Au2CuSn3 [C2/m], -1.2% biaxial strain in the (100) plane | PET-MAD-S 1.6 (machine-learned potential) | volume 21.3 Å³/atom
rhombohedral ordered Ta₀.₅Nb₀.₅C [R-3m, no. 166], +2.25% uniaxial strain along [0001], other dimensions held | MACE-MPA-0 (machine-learned potential) (remark: without LO-TO splitting) | highest zone-center phonon 639 cm-1
orthorhombic TiNbSi₂ [Pmmm, no. 47], -1.5% uniaxial strain along [010] | LDA | lowest optical phonon at the zone centre (negative if imaginary) -70.48 cm⁻¹
Gd2AuSn4 [P-4m2], +2.4% uniaxial strain along [100] | revPBE | density of states within about 0.2 eV of the Fermi level 0.454 states/eV per atom | spin polarisation near the Fermi level -6.20 % | largest spin moment on one atom 7.125 μB